{"formula": "amorphous Si₃N₄ surface with 4.3 NH₂ nm⁻² and 4.3 NH nm⁻²", "case": "reaction Ru(tmm)(CO)3 → Ru(tmm)(CO)2* + CO (Ru(tmm)(CO)3 = tricarbonyl(trimethylenemethane)ruthenium) at a full inhibitor layer of butyltrihydroxysilane (bound by Si(nBu)(OH)3 + NH2* → SiC4H11O3* + NH3; 3.4 per nm²), cell footprint 1.16 nm², gas pressure set to 10 Pa", "xc": "transition-state theory on optB88-vdW//r2SCAN+rVV10", "remark": "not checked against measurements; from a constrained structure, not a true saddle; its edge-sharing tetrahedra may be unusually reactive; one patch of a glass that a learned potential made; the final products' energy is unknown; the slab has a lower form; with estimated vibrations", "lg(r_net / s⁻¹) per site, competing pathways excluded, T = 150 °C": -46.9, "lg(r_net / s⁻¹) per site, competing pathways excluded, T = 250 °C": -38.0, "lg(r_net / s⁻¹) per site, competing pathways excluded, T = 350 °C": -31.9}